{"compound": "perovskite SrTiO3 with 3 Hf for Ti in 8 formula units", "system": "one quasi-random cell, stress-free, space group P1, pseudocubic axes a ≤ b ≤ c", "method": "PBEsol", "remark": "the same calculation in r2SCAN+rVV10 missed its lab check; the cell is polar, so this may be a frozen ferroelectric's response; omits the quantum motion that keeps real SrTiO3 non-polar", "frequency of the soft mode polarized along a [cm^-1]": 82, "soft-mode frequency along the b axis [cm^-1]": 81, "soft-mode frequency along the c axis [cm^-1]": 185, "a-axis soft-mode contribution normalized to the a-axis ionic dielectric constant": 0.13, "soft-mode fraction of the ionic dielectric constant along b": 0.11, "soft-mode dielectric strength normalised to the sum over all polar phonons (E ∥ c)": 0.21}
{"compound": "amorphous Al2O3 with 7.2 OH/nm²", "system": "inhibitor layer of 1-octanethiol (bound by OctSH + OH* → C8H17S* + H2O), 1.11 nm² cell", "method": "HSE06-D3(BJ)//r²SCAN+rVV10", "remark": "r2SCAN+rVV10 missed its lab check on layers' densities and losses; one patch of a glass that a learned potential made; the full layer is unfavourable at 200 °C and 100 Pa; the slab has a lower form", "saturation coverage θ_sat (filled until no sites remain or further molecules gain over 0.7 eV less than the first) [molecules per nm²]": 5.4}
{"compound": "polar orthorhombic (Pca21) HfO2", "system": "(111) film at 0% biaxial strain, lowest unconstrained path found for polarization reversal in 32 formula units", "method": "LDA", "remark": "not checked against measurements", "ferroelectric switching barrier [meV per formula unit]": 61.1}
{"compound": "nitrogen incorporated in place of oxygen in an amorphous In-Ga-O network (In-to-Ga ratio of 3 to 1)", "system": "at an O site originally bonded to In at 2.13 Å, In at 2.21 Å, In at 2.31 Å, In at 2.64 Å", "method": "HISS", "remark": "a learned potential made the glass; not checked against measurements, and a related check on crystals missed; a single hole may be bound too weakly; one site in one model", "correlation energy U including structural relaxation [eV]": 0.98}
{"compound": "InSb", "system": "germanium substituting for antimony (Ge_Sb), with the pure elements as reservoirs", "method": "r²SCAN+rVV10 with HSE06 band edges", "remark": "an unsure finite-size correction; not checked against measurements", "defect formation energy at mid-gap [eV]": 0.89, "preferred defect charge q with the electron chemical potential at mid-gap [e]": -1}
{"compound": "gas-phase reaction WCl5 + SiH3NHSiH3 → W(N(SiH3)2)Cl4 + HCl", "system": "second reactant: a molecular model of an imide bridge; surface modeled: silicon nitride", "method": "transition-state theory with Eckart tunneling on PBE0-D3(BJ)//ωB97X-D3(BJ) (ωB97X-V for some structures)", "remark": "not checked against measurements; strong spin-orbit coupling is left out", "log10(k∞/cm³ molecule⁻¹ s⁻¹) at 100 °C": -18.5, "log10(k∞/cm³ molecule⁻¹ s⁻¹) at 200 °C": -17.9, "log10(k∞/cm³ molecule⁻¹ s⁻¹) at 300 °C": -17.4, "log10(k∞/cm³ molecule⁻¹ s⁻¹) at 400 °C": -17.0}
{"compound": "gas-phase dissociative ionization e⁻ + TaCl4(OtBu) → TaCl4 + OtBu⁺ (rearranged) + 2 e⁻", "method": "B2GP-PLYP-D3(BJ)//ωB97X-D3(BJ)", "remark": "not checked against measurements", "thermodynamic threshold energy at 0 K [eV]": 10.36}
{"compound": "S⁺ + Ru + 2e⁻ channel in the electron ionization of gas-phase RuS", "method": "r²SCAN-D4//ωB97X-D3(BJ)", "remark": "not checked against measurements; an atom's spin-orbit lowering may be too small", "thermodynamic threshold energy at 0 K [eV]": 14.74}